Formula & Symmetry & System & Theory & Exfoliation energy [meV/Å²] & Share of I s at the top of a free layer's filled states [%] & Share of I p at the top of a free layer's filled states [%] & Share of In s at the top of a free layer's filled states [%] & Share of In p at the top of a free layer's filled states [%] & Share of Pb s at the top of a free layer's filled states [%] \\
\hline
orthorhombic IInPb$_2$Te$_2$ & Cmcm, orthorhombic & orbitals: I In Pb Te & r²SCAN+rVV10 & 26.0 & 1 & 0.00 & 24 & 4 & 3 \\